First-principles data

Formula  Symmetry  Case  Method  Remark  Formation energy [eV]
trigonal Al3Cu2Hf3Rh  #157  neutral Al_Cu, 54-atom cell, from the pure elements  PBEsol  -  -0.3
ScIn2AlN4  R-3m  neutral N vacancy (next to 3 In and 3 Sc), 32-atom cell, from the pure elements  vdW-DF  doubtful: it includes the strain energy of another functional's geometry  3.0
monoclinic AuSn3  #5  neutral Au_i, 32-atom cell, Sn-rich  MACE-MPA-0 (machine-learned potential)  -  0.4
monoclinic N5O2Zr5  #12  neutral N_i, 36-atom cell, from the pure elements  r2SCAN+D3(BJ)-ATM  -  2.2
tetragonal BCoNY  #129  neutral Co_Y, 32-atom cell, from the pure elements  HSE06  doubtful: it includes the strain energy of another functional's geometry  3.5
monoclinic AlGe7Zr4  #5  neutral V_Ge (site 3 of 5), 48-atom cell, from the pure elements  PBEsol  doubtful: it relaxed to a cell whose proportions differ from the given one's by over 8%  1.7
trigonal Br6Cs2MnSr  #164  neutral Li_i, 30-atom cell, from the pure elements  N12  doubtful: it includes the strain energy of another functional's geometry  0.1
cubic AlMoV6  #200  neutral Vac_Al, 32-atom cell, from the pure elements  HSE06  doubtful: it includes the strain energy of another functional's geometry  4.7
tetragonal Au2NiZn  #123  neutral V_Au, 32-atom cell, from the pure elements  PET-OMat-S (machine-learned potential)  -  1.0
orthorhombic Al2CuIr  #67  neutral Al_Ir, 32-atom cell, from the pure elements  r2SCAN+rVV10  -  4.5
rhombohedral C2Cr2N3Ti3  #166  neutral V_C, 40-atom cell, from the pure elements  PET-OMat-S (machine-learned potential)  -  0.3
Co6BGe2  P-62m  neutral Co-on-Ge antisite, 27-atom cell, from the pure elements  r2SCAN  -  0.1
trigonal BaCaLi2P2  #164  neutral Ar_i, 54-atom cell, from the pure elements  vdW-DF3-opt2  doubtful: it includes the strain energy of another functional's geometry  2.6
trigonal CaCuMg  #157  neutral Ca_i, 27-atom cell, from the pure elements  PBEsol  doubtful: a label or description may not fit the structure that was computed  2.2
orthorhombic Pd3V13  #38  neutral Pd_V (site 2 of 7), 32-atom cell, Pd-rich  PET-MAD-S 1.6 (machine-learned potential)  -  -0.6
monoclinic AgCsMgSe2  #12  neutral Ag_Mg, 30-atom cell, from the pure elements  LAK  doubtful: it includes the strain energy of another functional's geometry  3.2
orthorhombic As2CdSr2  #36  neutral V_Cd, 30-atom cell, from the pure elements  r2SCAN  -  2.5
trigonal AlGa5In2P8  #156  neutral V_In (site 1 of 2), 48-atom cell, from the pure elements  LDA  doubtful: it includes the strain energy of another functional's geometry  3.5
rhombohedral Hg2NiO6Te  #148  neutral Te_Hg, 40-atom cell, from the pure elements  r2SCAN  not the ground state  0.5
triclinic AsIn2N  #1  neutral V_As (site 1 of 3), 24-atom cell, from the pure elements  r2SCAN+D3(BJ)  -  1.7
orthorhombic AuCa4Ga3  #25  neutral V_Ca (next to 4 Au and 3 Ga), 32-atom cell, from the pure elements  HSE06  doubtful: it includes the strain energy of another functional's geometry  1.6
hexagonal C2InNb4O  #187  neutral V_Nb (6-fold site), 32-atom cell, from the pure elements  r2SCAN  -  0.7
trigonal Hf6IrSb2  #157  neutral Ir_Hf (14-fold site), 27-atom cell, from the pure elements  LDA  doubtful: it includes the strain energy of another functional's geometry  1.2
tetragonal CaScSe2  #129  neutral C_i, 32-atom cell, from the pure elements  r2SCAN+SOC  doubtful: it includes the strain energy of another functional's geometry  2.1